First-principles data

Q: What does DFT-r2SCAN give for Ag5SbO4 (C2/m, #12)?
A: The density of states at the Fermi level is 0.12 per eV per atom.

Q: What does DFT-r2SCAN give for Y6NiSn2 (P-62m)?
A: The density of states at the Fermi level is 0.62 per eV per atom.

Q: What does DFT-r2SCAN give for Sc3Mg3Ag2 (Pmmm, #47)?
A: The density of states at the Fermi level is 0.66 per eV per atom.

Q: What does DFT-r2SCAN give for Pd5AuAs2 (Immm, #71)?
A: The density of states at the Fermi level is 0.41 per eV per atom.

Task: estimate the DFT-r2SCAN result for Ir6Al2B (Fm-3m, #225).
Answer: density of states at the Fermi level 0.45 per eV per atom

Q: What does DFT-r2SCAN give for FePt8Cu2 (C2/m, #12)?
A: The density of states at the Fermi level is 0.78 per eV per atom.

Task: estimate the DFT-r2SCAN result for Ti4MnIr (P4/mmm).
Answer: density of states at the Fermi level 0.96 per eV per atom

Q: What does r2SCAN+rVV10 give for Pd4InSb12 (Im-3)?
A: The density of states at the Fermi level is 0.54 per eV per atom.

Task: estimate the DFT-r2SCAN result for V4Rh5In (P4/mmm, #123).
Answer: density of states at the Fermi level 0.69 per eV per atom

Q: What does DFT-r2SCAN give for Y2AuZn (P4/mmm, #123)?
A: The density of states at the Fermi level is 0.58 per eV per atom.

Task: estimate the DFT-r2SCAN result for Rh2InSi (P4/mmm, #123).
Answer: density of states at the Fermi level 0.28 per eV per atom

Task: estimate the DFT-r2SCAN result for La2Co2In (Pbam, #55).
Answer: density of states at the Fermi level 0.69 per eV per atom